First-principles data

Calculations on TiCl4 adsorbed on a full inhibitor layer of acetic acid (bound by AcOH + NH2* → C2H3O2* + NH3; 4.3 per nm²), less one molecule per cell, on a-Si3N4 with 4.3 NH2/nm² and 4.3 NH/nm² (1.16 nm² supercell) with r²SCAN+rVV10 (remark: not checked against measurements; one patch of a glass that a learned potential made; the slab has a lower form) yield a ΔE_ads for the molecularly adsorbed state (negative = stable) of -1.43 eV.
Calculations on tetrakis(dimethylamido)hafnium adsorbed on a full inhibitor layer of acetic acid (bound by AcOH + OH* → C2H3O2* + H2O; 0.7 per nm²) on methylated a-SiO2 (SiOCH model) with 2.8 Si-CH3 and 1.4 OH per nm² (1.45 nm² supercell) with HSE06-D3(BJ)//r²SCAN+rVV10 (remark: not checked against measurements; one patch of a glass that a learned potential made; the slab may have a lower form) yield a ΔE_ads for the molecularly adsorbed state (negative = stable) of -0.93 eV.
Calculations on butanethiol adsorbed on TiN(111), with a full layer of F in the places of the next N (0.93 nm² cell) with RPBE//r²SCAN+rVV10 (remark: not checked against measurements) yield a ΔE_ads for the molecularly adsorbed state (negative = stable) of 0.28 eV.
With r²SCAN+rVV10, we obtain for RuO4 adsorbed on a full inhibitor layer of hexafluoroacetylacetone (enol) (bound by Hhfac → C5HO2F6* + ½ H2; 2.5 per nm²), less one molecule per cell, on bare (0001) face of ruthenium (1.57 nm² supercell) (remark: not checked against measurements) a ΔE_ads for the molecularly adsorbed state (negative = stable) of -4.66 eV.
With optB88-vdW//r²SCAN+rVV10, we obtain for tetrakis(dimethylamido)hafnium adsorbed on hydroxylated monoclinic HfO2(-111) surface with 2.3 terminal and 2.3 bridging OH groups per nm² (1.31 nm² supercell) (remark: not checked against measurements) a ΔE_ads for the molecularly adsorbed state (negative = stable) of -2.79 eV.
Calculations on tricarbonyl(cycloheptatriene)molybdenum adsorbed on a full inhibitor layer of acetylacetone (enol) (bound by Hacac + OH* → C5H7O2* + H2O; 3.6 per nm²) on amorphous Al2O3 film surface with an areal OH density of 7.2/nm² (1.11 nm² supercell) with rev-vdW-DF2//r²SCAN+rVV10 (remark: not checked against measurements; one patch of a glass that a learned potential made; the slab has a lower form) yield a ΔE_ads for the molecularly adsorbed state (negative = stable) of -0.60 eV.
Calculations on (cyclopentadienyl)tris(dimethylamido)hafnium adsorbed on a full inhibitor layer of acetic acid (bound by AcOH → C2H3O2* + ½ H2; 7.4 per nm²) on bare W(110) (1.48 nm² cell) with optB88-vdW//r²SCAN+rVV10 (remark: not checked against measurements) yield a ΔE_ads for the molecularly adsorbed state (negative = stable) of -0.79 eV.
With rev-vdW-DF2//r²SCAN+rVV10, we obtain for H2O adsorbed on a full inhibitor layer of ethanol (bound by EtOH → C2H5O* + ½ H2; 4.7 per nm²) on bare Cu(111) (1.48 nm² cell) (remark: r2SCAN+rVV10 missed its lab check on layers' densities and losses; includes a rearrangement of the surface) a ΔE_ads for the molecularly adsorbed state (negative = stable) of -0.45 eV.